1. Bi2O2S (Pnnm): r²SCAN rms vibrational amplitude of bismuth along a single axis at T = 0 K 0.035 Å, rms vibrational amplitude of oxygen along a single axis at T = 0 K 0.057 Å, rms vibrational amplitude of sulfur along a single axis at T = 0 K 0.065 Å
2. Mn3TiS6 (R3): r²SCAN rms vibrational amplitude of manganese along a single axis at T = 0 K 0.047 Å, rms vibrational amplitude of titanium along a single axis at T = 0 K 0.049 Å, rms vibrational amplitude of sulfur along a single axis at T = 0 K 0.053 Å
3. trigonal BaGeIrO₆ (No. 149): r²SCAN rms vibrational amplitude of barium along a single axis at T = 0 K 0.039 Å, rms vibrational amplitude of germanium along a single axis at T = 0 K 0.036 Å, rms vibrational amplitude of iridium along a single axis at T = 0 K 0.028 Å, rms vibrational amplitude of oxygen along a single axis at T = 0 K 0.056 Å
4. tetragonal MnCr₂F₈ (No. 121): r²SCAN+U rms vibrational amplitude of manganese along a single axis at T = 0 K 0.046 Å, rms vibrational amplitude of chromium along a single axis at T = 0 K 0.038 Å, rms vibrational amplitude of fluorine along a single axis at T = 0 K 0.061 Å
5. monoclinic BaAgAuSnSe₄ (No. 5): r²SCAN+rVV10 rms vibrational amplitude of silver along a single axis at T = 0 K 0.055 Å, rms vibrational amplitude of barium along a single axis at T = 0 K 0.046 Å, rms vibrational amplitude of gold along a single axis at T = 0 K 0.043 Å, rms vibrational amplitude of tin along a single axis at T = 0 K 0.040 Å, rms vibrational amplitude of selenium along a single axis at T = 0 K 0.047 Å
6. rhombohedral Zn₄MnSe₅ (No. 160): r²SCAN rms vibrational amplitude of zinc along a single axis at T = 0 K 0.049 Å, rms vibrational amplitude of manganese along a single axis at T = 0 K 0.051 Å, rms vibrational amplitude of selenium along a single axis at T = 0 K 0.043 Å
7. triclinic Mg₂MnTaO₆ (No. 1): r²SCAN+U rms vibrational amplitude of magnesium along a single axis at T = 0 K 0.050 Å, rms vibrational amplitude of manganese along a single axis at T = 0 K 0.037 Å, rms vibrational amplitude of tantalum along a single axis at T = 0 K 0.027 Å, rms vibrational amplitude of oxygen along a single axis at T = 0 K 0.053 Å
8. ScP3O9 (Cc): r²SCAN rms vibrational amplitude of scandium along a single axis at T = 0 K 0.042 Å, rms vibrational amplitude of phosphorus along a single axis at T = 0 K 0.042 Å, rms vibrational amplitude of oxygen along a single axis at T = 0 K 0.062 Å
9. TlMnAs3S6 (P31c): r²SCAN rms vibrational amplitude of thallium along a single axis at T = 0 K 0.050 Å, rms vibrational amplitude of manganese along a single axis at T = 0 K 0.054 Å, rms vibrational amplitude of arsenic along a single axis at T = 0 K 0.049 Å, rms vibrational amplitude of sulfur along a single axis at T = 0 K 0.059 Å
10. α-GeTe: r²SCAN+rVV10 rms vibrational amplitude of germanium along a single axis at T = 0 K 0.049 Å, rms vibrational amplitude of tellurium along a single axis at T = 0 K 0.040 Å
11. triclinic InPSeS₃ (No. 1): r²SCAN+rVV10 rms vibrational amplitude of indium along a single axis at T = 0 K 0.043 Å, rms vibrational amplitude of phosphorus along a single axis at T = 0 K 0.048 Å, rms vibrational amplitude of selenium along a single axis at T = 0 K 0.048 Å, rms vibrational amplitude of sulfur along a single axis at T = 0 K 0.058 Å
12. triclinic Sc₄Ti₃O₁₂ (No. 1): r²SCAN rms vibrational amplitude of scandium along a single axis at T = 0 K 0.041 Å, rms vibrational amplitude of titanium along a single axis at T = 0 K 0.040 Å, rms vibrational amplitude of oxygen along a single axis at T = 0 K 0.054 Å
13. rhombohedral Cd₅Te₄S (No. 160): r²SCAN+rVV10 rms vibrational amplitude of cadmium along a single axis at T = 0 K 0.049 Å, rms vibrational amplitude of tellurium along a single axis at T = 0 K 0.044 Å, rms vibrational amplitude of sulfur along a single axis at T = 0 K 0.056 Å
14. monoclinic NbV₃O₈ (No. 8): r²SCAN+U rms vibrational amplitude of niobium along a single axis at T = 0 K 0.031 Å, rms vibrational amplitude of vanadium along a single axis at T = 0 K 0.038 Å, rms vibrational amplitude of oxygen along a single axis at T = 0 K 0.057 Å
15. trigonal Sc₂WO₆ (No. 150): r²SCAN rms vibrational amplitude of scandium along a single axis at T = 0 K 0.043 Å, rms vibrational amplitude of tungsten along a single axis at T = 0 K 0.028 Å, rms vibrational amplitude of oxygen along a single axis at T = 0 K 0.054 Å
16. triclinic PtSi₃As₂ (No. 1): r²SCAN rms vibrational amplitude of platinum along a single axis at T = 0 K 0.028 Å, rms vibrational amplitude of silicon along a single axis at T = 0 K 0.046 Å, rms vibrational amplitude of arsenic along a single axis at T = 0 K 0.037 Å